crystal, space group, case, functional, mean NN distance [Å], shortest Si nearest-neighbour distance [Å], maximum distance from Si to its first-shell neighbors [Å]
Si2CGe, "R3m, rhombohedral", +1.6% biaxial (0001) strain at constant perpendicular cell length, GGA-PBE, 2.059, 1.923, 2.096